Crystal	Case	Theory	Remark	Solute segregation energy E$_{segr}$ from the film's mid-thickness (negative for favourable segregation) [eV per Al]
vacuum-separated HfO$_2$ (100) slab containing 6 cation planes and constructed from the non-centrosymmetric orthorhombic structure (space group Pca2_1)	polar axis c, 1×2 cell, bare, doped with 1 Al for Hf and 1 interstitial H per 51 Å² cell, dopants in the outermost cation layer	r2SCAN+rVV10	this method missed its lab check; the doped film is only metastable; the doped film is only metastable with the dopants in the middle	-1.702